Computed values

Sn₂TeI₂ (R3̄m) / HSE06+D3 / computed minimum direct band gap: 1.13 eV / ρ: 5.80 g/cm3 / ΔE vs. competing phases: 21 meV/atom
scandium tungstate (Pbcn) / HSE06 / computed minimum direct band gap: 5.85 eV / computed band gap in the presence of spin-orbit coupling: 5.76 eV / ρ: 4.37 g/cm3 / ΔE vs. competing phases: -56 meV/atom; vs measured: density = 4440 kg/m³